Calculated properties

a single Ir adatom on the Re(0001) surface was studied in r²SCAN+rVV10, where its distance to the nearest Re atom (at its lowest site) equals 2.44 Å, its height above the clean surface's outermost atom (at its lowest site) equals 1.87 Å, its Bader charge (at its lowest site) equals -0.59 e, its magnitude of its Hirshfeld spin moment (at its lowest site) equals 0.00 μB and its energy in the hcp hollow less that in the fcc hollow equals -0.590 eV.